Calculated properties

crystal & space group & system & method & remark & magnetization M [μB/atom] & experiment \\
\hline
Mn3Ru3Ge2 (manganese ruthenium germanide) & Amm2, #38 & - & vdW-DF-cx & - & 0.92 & - \\
Pb2FeTaO6 (lead iron tantalum oxide) & P4/mmm, #123 & biaxially strained by +2.4% in the (001) plane, cell otherwise fixed & GGA-PBEsol & not the ground state & 0.40 & - \\
FeNbSe4 (iron niobium selenide) & P-6m2, #187 & (0001) plane strained biaxially by +2.4% & r²SCAN & - & 0.36 & - \\
SbVSe4 & - & two-dimensional structure, in-plane uniaxial ε = +1.6%, ⊥ shortest lattice translation, other dimensions kept constant & LDA & - & 0.00 & - \\
CrTiCN & R3m, #160 & - & GGA-PBEsol & - & 0.38 & - \\
BeMnN2 (beryllium manganese nitride) & P6_3/mmc, #194 & - & TPSS & - & 0.25 & - \\
V5Ni4Si4 & I4/m & - & GGA-PBE & - & 0.00 & - \\
Mn2SeTe & P-4m2 & on the lattice of Cd2SeTe & GGA-PBE & - & 2.50 & - \\
Rb2FeV2O7 & P-421m & - & r²SCAN & - & 0.33 & - \\
intermetallic CoCu3 & P4/mmm, #123 & - & LDA & - & 0.38 & - \\
CrTaO4 (chromium tantalum oxide) & Cmmm, #65 & (001) plane strained biaxially by -3% & PBEsol+U & - & 0.50 & - \\
VSe (vanadium selenide) & R-3m, #166 & - & WC & - & 0.00 & - \\
FeAlO3 (iron aluminum oxide) & R32, #155 & - & GGA-PBEsol & not the ground state & 0.91 & FeAlO3 (orthorhombic, Pna21): saturation moment per atom = 0.08 μB (powder, approximate, spontaneous magnetization per Fe) \\
intermetallic Fe2CoPt & Immm, #71 & - & GGA-PBE & - & 1.95 & - \\
LaRh4Co3O12 (lanthanum rhodium cobalt oxide) & Im-3, #204 & - & PBE+U & - & 0.10 & - \\
ZnCo3C & Pm-3m & on the lattice of MgCo3C & GGA-PBEsol & - & 0.21 & - \\
YZnFeO4 & R3m & - & GGA-PBEsol & - & 0.56 & - \\
rock-salt VO & Fm-3m, #225 & - & AM05 & - & 0.00 & - \\
intermetallic TaNb3Co8 & R3m, #160 & - & LDA & - & 0.01 & - \\
LuCo3B2 (lutetium cobalt boride) & P6/mmm, #191 & lattice parameters set to LuOs3B2 values & GGA-PBEsol & - & 0.10 & - \\
TiRuO4 & Pmn21 & -1.5% uniaxial strain along [001] & GGA-PBE & - & 0.02 & - \\
Hf6Co8Ni8P7 & Fm-3m & - & GGA-PBE & - & 0.00 & - \\
AgMnGe2O6 & P2, #3 & - & r²SCAN & - & 0.00 & - \\
NaFe2Ge3O9 & P-1, #2 & - & PBE+U & - & 0.07 & - \\
PtMn & R-3m & - & LDA (VWN) & not the ground state & 1.89 & - \\
fcc Ni & - & - & r²SCAN & - & 0.75 & saturation moment per atom = 0.6 μB (bulk value) \\
MnI2 (manganese iodide) & C2/m, #12 & +3.6% strain along the [010] axis, no transverse cell relaxation & LDA & - & 0.00 & - \\
L21 Ru2FeSi & - & - & GGA-PBEsol & - & 0.93 & - \\
KTiOTe & Pmm2, #25 & - & GGA-PBE & - & 0.27 & - \\
intermetallic AgCuCoSn & F-43m, #216 & lattice parameters set to AgCuAuSn values & rSCAN & - & 0.46 & - \\
CoCuTe3 (cobalt copper telluride) & C2/m, #12 & - & rev-vdW-DF2 & - & 0.11 & - \\
NaLiV4O8 (sodium lithium vanadium oxide) & P-1, #2 & - & r²SCAN & - & 0.43 & - \\